DFT results

r²SCAN run on Nb3Si5As (space group C2, #5), (20-1) surface plane (remark: on (20−1), with the saddle 0.15 eV below the gas) finished: activation barrier Ea for dissociative adsorption of H2(g) calculated with the r2SCAN functional = 0 eV
r²SCAN run on Bi4GaTa13Cs (space group Pmmm, #47), (001) surface plane (remark: on (001), nearest to Bi and Ta) finished: activation barrier Ea for dissociative adsorption of H2(g) calculated with the r2SCAN functional = 1.91 eV, r2SCAN transition-state energy for H2 dissociation = 1.91 eV